First-principles data

crystal & symmetry & functional & shear modulus [GPa] & Young's modulus [GPa] & Poisson ratio & density [g/cm³] & hydrostatic bulk modulus [GPa] & universal anisotropy index \\
\hline
orthorhombic AlFe$_{2}$Zr$_{2}$ & Immm, #71 & DFT (r2SCAN) & 55.2 & 143 & 0.30 & 6.34 & 117 & 0.46 \\